With r²SCAN, we obtain for Mg₂In₂O₅ (R3m) (+3% axial strain along [0001] at fixed cross-section) an energy relative to the unstrained structure of 7.367 meV atom⁻¹ and a uniaxial stress σ (positive in tension) of 5.969 GPa.
With GGA-PBEsol, we obtain for tetragonal zircon BiVO₄ (I4₁/amd) (+4.5% axial strain along [001] at fixed cross-section) an energy relative to the unstrained structure of 21.47 meV atom⁻¹ and a uniaxial stress σ (positive in tension) of 10.33 GPa.
Calculations on CsK4CuO2Se (P4/mmm) (+1.5% uniaxial strain along [001], other dimensions held) with GGA-PBEsol yield an energy relative to the unstrained structure of 1.164 meV atom⁻¹ and a uniaxial stress σ (positive in tension) of 0.845 GPa.
With r²SCAN, we obtain for ordered Ge₀.₅Si₀.₅O₂ (I4₁md) (under uniaxial strain of -2% in the [110] direction) an energy relative to the unstrained structure of 2.779 meV atom⁻¹ and a uniaxial stress σ (positive in tension) of -5.209 GPa.
Calculations on MgSiO₃ (C2/m) (under biaxial strain of +1.6% in the (001) plane) with PET-OMAD-S+D3(BJ) (machine-learned potential) yield an energy relative to the unstrained structure of 4.948 meV atom⁻¹ and a mean in-plane stress σ∥ (positive = tensile) of 4.768 GPa.
Calculations on MgHgBeS3 (Imm2) (-4.5% biaxial strain in the (001) plane) with LDA yield an energy relative to the unstrained structure of 20.92 meV atom⁻¹ and a mean in-plane stress σ∥ (positive = tensile) of -3.922 GPa.
Calculations on Al4N3P (P-43m) (+1.5% biaxial strain in the (001) plane) with r²SCAN yield an energy relative to the unstrained structure of 4.045 meV atom⁻¹ and a mean in-plane stress σ∥ (positive = tensile) of 3.464 GPa.
With PET-OMat-S (machine-learned potential), we obtain for rock-salt SrO (Fm-3m) (under uniaxial strain of +2.25% in the [001] direction) an energy relative to the unstrained structure of 3.357 meV atom⁻¹ and a uniaxial stress σ (positive in tension) of 2.638 GPa.
With r2SCAN+rVV10, we obtain for H₂HgNCl (Pmma) (under uniaxial strain of -0.5% in the [010] direction) an energy relative to the unstrained structure of 0.029 meV atom⁻¹ and a uniaxial stress σ (positive in tension) of -0.084 GPa.
Calculations on NaFeS₃ (R-3) (under biaxial strain of -2% in the (0001) plane) with GGA-PBEsol yield an energy relative to the unstrained structure of 6.339 meV atom⁻¹ and a mean in-plane stress σ∥ (positive = tensile) of -2.750 GPa.
With GGA-PBEsol, we obtain for Sc₂Te₂Se (Cc) ([010], [001] shear strain component = +3%) an energy relative to the unstrained structure of 2.674 meV atom⁻¹ and a τ of 1.047 GPa.
Calculations on stannite Cu₂CdSnSe₄ (I-42m) (under uniaxial strain of +3% in the [001] direction) with PET-MAD-S 1.6 (machine-learned potential) yield an energy relative to the unstrained structure of 2.437 meV atom⁻¹ and a uniaxial stress σ (positive in tension) of 1.083 GPa.
Calculations on ordered In₀.₅Ga₀.₅P₀.₂₅Sb₀.₇₅ (P3m1) (under uniaxial strain of +0.8% in the [0001] direction) with GGA-PBEsol yield an energy relative to the unstrained structure of 0.554 meV atom⁻¹ and a uniaxial stress σ (positive in tension) of 0.745 GPa.
Calculations on hexagonal Ga2S3 (P61) (+1% biaxial strain in the (0001) plane) with GGA-PBEsol yield an energy relative to the unstrained structure of 0.872 meV atom⁻¹ and a mean in-plane stress σ∥ (positive = tensile) of 0.637 GPa.
Calculations on spinel CdIn2O4 (Fd-3m) (+2% biaxial strain in the (110) plane, other dimensions held) with vdW-DF-cx yield an energy relative to the unstrained structure of 10.11 meV atom⁻¹ and a mean in-plane stress σ∥ (positive = tensile) of 5.509 GPa.
With r²SCAN, we obtain for MgHfN₂ (R-3m) (under uniaxial strain of -1% in the [0001] direction) an energy relative to the unstrained structure of 1.379 meV atom⁻¹ and a uniaxial stress σ (positive in tension) of -3.788 GPa.
Calculations on ordered Zn₂Se₀.₅S₀.₅Po (I-4) (under uniaxial strain of +1% in the [110] direction) with GAM yield an energy relative to the unstrained structure of 0.365 meV atom⁻¹ and a uniaxial stress σ (positive in tension) of 0.507 GPa.
Calculations on TiGeO₄ (I-4m2) ((001)-plane biaxial strain: +2%, cell clamped out of plane) with GGA-PBEsol yield an energy relative to the unstrained structure of 11.02 meV atom⁻¹ and a mean in-plane stress σ∥ (positive = tensile) of 8.038 GPa.
Calculations on CaPdAl₆ (P4/mmm) (under biaxial strain of -2.4% in the (001) plane) with MACE-MPA-0 (machine-learned potential) yield an energy relative to the unstrained structure of 7.123 meV atom⁻¹ and a mean in-plane stress σ∥ (positive = tensile) of -2.464 GPa.
With GGA-PBEsol, we obtain for Cs₂HfBr₅I (I4mm) (under uniaxial strain of +2% in the [110] direction) an energy relative to the unstrained structure of 0.537 meV atom⁻¹ and a uniaxial stress σ (positive in tension) of 0.242 GPa.
With mBEEF, we obtain for Al₃P₂As (Imm2) (under biaxial strain of +0.5% in the (100) plane) an energy relative to the unstrained structure of 0.577 meV atom⁻¹ and a mean in-plane stress σ∥ (positive = tensile) of 0.915 GPa.
With GGA-PBEsol, we obtain for ordered Cd₀.₇₅Zn₀.₂₅Se₀.₇₅Te₀.₂₅ (Pm) (under biaxial strain of -0.8% in the (010) plane) an energy relative to the unstrained structure of 0.843 meV atom⁻¹ and a mean in-plane stress σ∥ (positive = tensile) of -0.598 GPa.
With r²SCAN, we obtain for RuAsP (Pmn21) (+1% biaxial strain in the (001) plane) an energy relative to the unstrained structure of 3.898 meV atom⁻¹ and a mean in-plane stress σ∥ (positive = tensile) of 4.053 GPa.
Calculations on ordered Sc₀.₂₅Ga₀.₅Al₀.₂₅N (Cmmm) (under biaxial strain of +2% in the (010) plane) with PET-MAD-S 1.6 (machine-learned potential) yield an energy relative to the unstrained structure of 9.246 meV atom⁻¹ and a mean in-plane stress σ∥ (positive = tensile) of 7.444 GPa.
Calculations on GaAl₂N₃ (I4/mmm) (under biaxial strain of +0.8% in the (001) plane) with r²SCAN yield an energy relative to the unstrained structure of 1.442 meV atom⁻¹ and a mean in-plane stress σ∥ (positive = tensile) of 3.487 GPa.
With GGA-PBEsol, we obtain for Y₂C₃N₆ (C2/m) (under biaxial strain of -4.5% in the (001) plane) an energy relative to the unstrained structure of 29.03 meV atom⁻¹ and a mean in-plane stress σ∥ (positive = tensile) of -8.901 GPa.
Calculations on Al3PAs2 (P3m1) (+0.8% biaxial strain in the (0001) plane) with PET-OMat-S+D3(BJ) (machine-learned potential) yield an energy relative to the unstrained structure of 1.459 meV atom⁻¹ and a mean in-plane stress σ∥ (positive = tensile) of 1.318 GPa.
With LDA, we obtain for beta-Ga₂O₃ ((001)-plane biaxial strain: +2%, cell clamped out of plane) an energy relative to the unstrained structure of 10.46 meV atom⁻¹ and a mean in-plane stress σ∥ (positive = tensile) of 7.827 GPa.
Calculations on ordered In₀.₆Ga₀.₄As₀.₂Sb₀.₈ (R3m) (under uniaxial strain of -2.25% in the [0001] direction) with PET-OMAD-S (machine-learned potential) yield an energy relative to the unstrained structure of 3.618 meV atom⁻¹ and a uniaxial stress σ (positive in tension) of -1.677 GPa.
With GGA-PBEsol, we obtain for Ca₃WO₆ (C2/m) (under uniaxial strain of -3% in the [100] direction) an energy relative to the unstrained structure of 7.236 meV atom⁻¹ and a uniaxial stress σ (positive in tension) of -6.015 GPa.
With GGA-PBEsol, we obtain for Ge2N2O (Cmc21) (-0.8% biaxial strain in the (001) plane) an energy relative to the unstrained structure of 1.026 meV atom⁻¹ and a mean in-plane stress σ∥ (positive = tensile) of -1.491 GPa.
Calculations on Rh₃Zn₂Sb (P-3m1) (under uniaxial strain of +3% in the [11-20] direction) with r2SCAN+SOC (remark: doubtful) yield an energy relative to the unstrained structure of 6.682 meV atom⁻¹.